First-principles data

TiCl4 adsorbed on a full inhibitor layer of acetic acid (bound by AcOH + OH* → C2H3O2* + H2O; 3.4 per nm²) on amorphous SiO₂ with 4.1×10¹⁴ OH/cm² (surface cell area 1.45 nm², p = 10 Pa) was studied in transition-state theory on ωB97M-V//r2SCAN+rVV10 (remark: not checked against measurements; one patch of a glass that a learned potential made; the slab has a lower form; with estimated vibrations), where its log10 of the equilibrium fractional coverage by the intact molecule, ignoring reactions (250 °C) equals -5.1. Within transition-state theory on optB88-vdW//r2SCAN+rVV10, bis(ethylcyclopentadienyl)ruthenium adsorbed on a full inhibitor layer of CF3COOH (bound by CF3COOH + NH2* → C2O2F3* + NH3; 3.4 per nm²) on amorphous Si3N4 with 4.3 NH2 and 4.3 NH per nm² (1.16 nm² cell, gas at 10 Pa) (remark: not checked against measurements; one patch of a glass that a learned potential made; the slab has a lower form; with estimated vibrations) is found to have a log10 of the equilibrium fractional coverage by the intact molecule, ignoring reactions (250 °C) of -6.0.